Computed values

formula  case  theory  remark  result
CH2NC adsorbed on the ScSi (010) face terminated by scandium and silicon (c axis shortest, b axis longest)  -  optB88-vdW//rev-vdW-DF2  the same calculation in rev-vdW-DF2 missed its lab check  E_f [CH4(g)/NH3(g)/H2(g) reference] 2.75 eV
substitutional nitrogen impurity (N_O) in an amorphous oxide of In and Ga in the atomic ratio 3:1  for E_F at the conduction band minimum and ½N2 and ½O2 reservoirs, at the oxygen site formerly bound to indium at 2.06, 2.07 and 2.10 Å  HSE  a learned potential made the glass; not checked against measurements, and a related check on crystals missed; a single hole may be bound too weakly; one site in one model  defect formation energy, q = 0 4.63 eV
adsorbed MoNF4 on β-phase Mo2N(001) with a mixed Mo–N termination  -  rev-vdW-DF2  this method missed its lab check  E_form using solid Mo and HF, NH3 and H2 gases as references -5.08 eV
oxygen vacancy in amorphous indium–gallium–zinc oxide (In:Ga:Zn atomic ratio 3:1:1)  averaged across sites, E_F at the CBM, relative to half the O2 energy  HISS  a learned potential made the glass; not checked against measurements; some of its traps are shallow in r2SCAN, and may ionise in a larger cell  defect formation energy, q = 0 3.76 eV
MeCp adsorbed on Al/Sc-terminated Al3Sc(111)  -  r2SCAN+rVV10//rev-vdW-DF2  the same calculation in rev-vdW-DF2 missed its lab check  E_f (vs. CH4(g), H2(g)) 5.69 eV
CHCHC(C)O adsorbed on the Ru(10-15) surface  -  optB88-vdW//rev-vdW-DF2  the same calculation in rev-vdW-DF2 missed its lab check  E_f [CH4(g)/H2O(g)/H2(g) reference] 3.69 eV
F interstitial defect in a low-density amorphous InGaZnO4 network (5.53 g cm⁻³)  averaged across sites, E_F at the CBM, relative to half the F2 energy  DD-PBE0  a learned potential made the glass; not checked against measurements  defect formation energy, q = -1 -3.90 eV
interstitial chlorine in amorphous indium gallium zinc oxide (In:Ga:Zn = 1:3:2)  at a site where it rests at charge -1 as a chloride ion, with Cl bonded to Ga at 2.52 Å, Ga at 2.59 Å, Zn at 2.67 Å, Fermi level at the conduction band minimum, against ½Cl2  HSE06 (relaxed in HSE06)  a learned potential made the glass; not checked against measurements; one site in one model  defect formation energy, q = -1 -0.87 eV